Simulation summary

1. a single V adatom on Ni(100): RPBE (remark: functionals disagree on its spin) energy change on exchange with a surface atom -0.539 eV
2. a single Mo adatom on Al(111) with Sn in a quarter of its top layer: r2SCAN+rVV10 (remark: the adatom is metastable, as it's lower once it enters or rearranges the surface; the adatom is partly embedded, or the surface buckles under it; the added element's arrangement is assumed) energy change on exchange with a surface atom -2.073 eV
3. Cu monomer on Ta(110) with a quarter of the first-layer atoms replaced by Cr: PBEsol (remark: the added element's arrangement is assumed) energy change on exchange with a surface atom 1.026 eV
4. W monomer on Cu(111) with a quarter of the first-layer atoms replaced by Ru: PBEsol (remark: the adatom is metastable, as it's lower once it enters or rearranges the surface; the added element's arrangement is assumed) energy change on exchange with a surface atom -2.190 eV
5. isolated Fe adatom on Pt(100): r2SCAN+rVV10 energy change on exchange with a surface atom 0.354 eV
6. isolated Ga adatom on Fe(100): RPBE energy change on exchange with a surface atom 0.206 eV